Computed values

Ti8In2C3N3 (P-3m1); PET-OMAD-S (machine-learned potential); K0 172 GPa
LaRuNiAs2 (lanthanum ruthenium nickel arsenide) (P4/nmm), (100) surface plane, 6.4 Å thick film; PBEsol+DMFT; highest long-lived on-site d-electron moment in the paramagnetic (PM) phase 0.247 μ_B; maximum equal-time d-shell moment 1.513 μ_B; quasiparticle mass renormalisation 1.244
Ra2AuO3, (001) film, about 13 Å thick (on the ordered crystal's own axes), with Ca for the outermost Ra; TM; calculated energy band gap 0.00 eV
GeSiO4 (Pmmm), neutral O vacancy (next to 3 Si), 48-atom cell, from the pure elements; HSE06 (remark: doubtful: it includes the strain energy of another functional's geometry); E_form 6.70 eV
CuTiGe (copper titanium germanide) (Pnma), (010) surface plane, 9.5 Å thick film; LDA; DOS near EF (about ±0.2 eV) 0.736 states/eV per atom
In7GaSe5S3 (P3m1), P substituting for S (site 3 of 3), 1 in 12; r2SCAN+D3(BJ)-ATM; total spin moment per cell 0.996 μ_B; highest spin moment of any atom 0.285 μ_B
Te3As4 (R-3m); rVV10 (remark: doubtful); DOS near EF (about ±0.4 eV) 0.199 states/eV per atom
MgZn2SSe2 (100) surface (I-4m2), 9.9 Å thick film; HSE03; conduction band minimum below the vacuum level 3.44 eV
ZrV6Fe2 intermetallic (C2/m); HSE06; calculated energy band gap 0.00 eV
SrY2Ni4Ga2 (C2/m); r²SCAN; a-axis length 10.33 Å; lattice parameter b 4.104 Å; c-axis length 7.983 Å
Cu3Al4 intermetallic (R-3m), (11-20) surface plane, 4.2 Å thick film; HSE06; work function φ 4.45 eV
Hf2BN (Cmcm), neutral Hf vacancy (5-fold site), 32-atom cell; PBEsol; DOS near EF (about ±0.4 eV) 0.264 states/eV per atom
Ti2PtAl3 intermetallic (Cmmm), (010) surface plane, 12.0 Å thick film; LDA; work function φ 4.27 eV
TiW3 intermetallic (Fm-3m); PBEsol; DOS near EF (about ±0.4 eV) 0.800 states/eV per atom
La5YAg4 intermetallic (P4/mmm); r²SCAN; DOS near EF (about ±0.2 eV) 1.036 states/eV per atom
ilmenite-type zinc metagermanate (R-3), substitutional manganese on the germanium site (MnGe), 1 in every 8 substituted; SOGGA; total spin moment per cell 2.999 μ_B; highest spin moment of any atom 2.689 μ_B
Pd2Ge (palladium germanide) (P31m), substitutional gold on the palladium site (AuPd) (11-fold site), 1 in every 18 substituted; r²SCAN; a-axis length 6.688 Å; c-axis length 3.516 Å; average of the 11 shortest interatomic distances from the doping site 2.834 Å; relative change in volume per atom 0.862 %
ErSCl (Pmmn); PET-OMat-S+D3(BJ) (machine-learned potential); V/N 25.7 Å³ per atom
CaZrP2 (calcium zirconium phosphide) (R3m); PET-OMAD-S (machine-learned potential); wavenumber of the lowest-lying optical phonon at the Brillouin zone centre (negative if imaginary) 130.4 cm⁻¹
Fe2CoGa (P4/mmm); PBEsol; DOS near EF (about ±0.4 eV) 0.820 states/eV per atom; spin polarization near the Fermi level -57.73 %; highest spin moment of any atom 2.454 μ_B
Cs2BaThS4 (P2/m), As substituting for S (next to 1 Th), 25% As; r²SCAN (remark: doubtful: the moment doesn't fit the electron count, so bands are partly filled on this k-mesh); total spin moment per cell 0.600 μ_B; highest spin moment of any atom 0.371 μ_B
TlAsS2 (P-1), two-dimensional (2D) nanosheet, 2-layer slab; LDA; hole effective mass (harmonic mean over directions) 0.816 m₀
CaLaPdCu intermetallic (Pm); AM05; DOS near EF (about ±0.4 eV) 0.689 states/eV per atom
YSc3Al2N6 (C2/m), neutral Y-on-Sc antisite (site 2 of 2), 36-atom cell; r²SCAN; calculated largest Eg near the Fermi energy 0.748 eV; calculated occupied-unoccupied gap 0.748 eV
Cs3Ag2Cl3Br2 (I4/mmm); PBEsol; V/N 35.3 Å³ per atom
Y4NiPd15P8 (yttrium nickel palladium phosphide) (C2); r2SCAN-L; DOS near EF (about ±0.4 eV) 0.405 states/eV per atom
InGaTeS5 (P1); r²SCAN; conduction-band effective mass 1.12 m₀
IrSiTe (P21/c); PET-OMat-S (machine-learned potential); VRH shear modulus G 79.49 GPa; isotropic Young's modulus in the Voigt–Reuss–Hill (VRH) scheme 198.4 GPa; νH 0.248; polycrystalline longitudinal sound velocity 4.932 km/s; S-wave velocity of the polycrystalline material 2.855 km/s; elastic Debye temperature θD 349.0 K
Sn3Si5 (Pm); r²SCAN; calculated largest Eg near the Fermi energy 0.437 eV; calculated occupied-unoccupied gap 0.437 eV
Mg2PbMnO6 (magnesium lead manganese oxide) (R3), substitutional indium on the magnesium site (InMg) (site 1 of 2), 1 in every 8 substituted; r2SCAN+rVV10 (remark: doubtful: the moment doesn't fit the electron count, so bands are partly filled on this k-mesh); total spin moment per cell 12.33 μ_B; highest spin moment of any atom 2.755 μ_B
RhCu5 intermetallic (P4/mmm), (110) surface plane, 7.3 Å thick film; r²SCAN; ⟨dNN⟩ 2.483 Å; extent of the slab's atomic coordinates along the surface normal 5.565 Å; minimum distance between any two atoms 2.463 Å
TaSn3S8 (tantalum tin sulfide) (P-3m1), neutral sulfur vacancy defect (VS) (site 1 of 4), 36-atom host supercell, chemical potentials taken from the elemental phases; LDA (remark: doubtful: it includes the strain energy of another functional's geometry); E_form 2.90 eV